G0W0 with spin-orbit coupling predicts that Cl2F4PtRb2 (I4/mmm) has a computed bandgap of 4.78 eV.
phonons alone in r²SCAN, at 300 K gives rhombohedral Ba$_{3}$Ge$_{2}$C$_{6}$H$_{3}$ (R3m, rhombohedral) a mean free path of conduction electrons at 300 K with the r2SCAN meta-GGA of 24.0 nm.
r²SCAN+rVV10 predicts that rhombohedral GaSiS (R$\bar{3}$m, rhombohedral) has a density of 3.38 g/cm^3 and a crystal binding energy relative to isolated atoms of 4.13 eV atom⁻¹.
PBEsol, fully quasi-harmonic gives LaRu2P2 (I4/mmm) a PBEsol orientation-averaged coefficient of linear thermal expansion α at 300 K in the full quasiharmonic approximation of 6.2 ppm/K.